When Zn2SnO4 (P4122) with F on 3.12% of the O sites (1.5×10²¹ cm⁻³) (periodic array of neutral dopants, site beside 3 Zn and 1 Sn, at the undoped r2SCAN lattice, site symmetry 1, no spin-orbit coupling) is calculated with HSE06 on r²SCAN geometries (remark: not checked against measurements), the calculated host E_g without dopants is 3.226 eV.
When cubic ZnS (F-43m) with I on 3.12% of the S sites (8.0×10²⁰ cm⁻³) (periodic array of neutral dopants, at the undoped r2SCAN lattice, no spin-orbit coupling) is calculated with LAK on r²SCAN geometries (remark: not checked against measurements), the calculated host E_g without dopants is 3.193 eV.
When diamond-structure Ge (Fd-3m) in which Mg replaces 0.781% of the atoms (N_Mg = 3.4×10²⁰ cm⁻³) (regularly spaced neutral dopants, constrained to the pristine r2SCAN cell, no SO coupling, CBM assigned to the L point) is calculated with r²SCAN (remark: not checked against measurements; the band edge that is followed isn't the host's outermost in this method), the calculated host E_g without dopants is 0.448 eV.
We ran HSE06 on r²SCAN geometries on Si3Ge:Mg (P-4m2, [Mg] = 7.5×10²⁰ cm⁻³, 2.08% of Si sites) (long-range-ordered alloy, q = 0 dopant with periodic images, nearest neighbors 2 Si and 2 Ge, r2SCAN lattice of the undoped host, site point group mm2, no SOC) (remark: not checked against measurements) and found that its calculated host E_g without dopants is 0.908 eV.
When InGaZnO4 (R3m) with P on 11.1% of the Zn sites (1.4×10²¹ cm⁻³) (crystal with Ga and Zn in separate layers, periodic array of neutral dopants, at the undoped r2SCAN lattice, site symmetry m, no spin-orbit coupling) is calculated with TASK on r²SCAN geometries (remark: not checked against measurements), the calculated host E_g without dopants is 2.672 eV.
We ran TASK on r²SCAN geometries on H-doped rutile GeO2 (P42/mnm) with 2.08% of the O sites substituted (1.5×10²¹ cm⁻³) (neutral dopants in a periodic supercell, undoped r2SCAN lattice parameters, without SOC) (remark: not checked against measurements) and found that its calculated host E_g without dopants is 3.386 eV.
When cubic SrTiO3 (Pm-3m) with Sn on 12.5% of the Ti sites (2.1×10²¹ cm⁻³) (periodic array of neutral dopants, at the undoped r2SCAN lattice, no spin-orbit coupling) is calculated with HSE06 on r²SCAN geometries (remark: not checked against measurements), the calculated host E_g without dopants is 3.307 eV.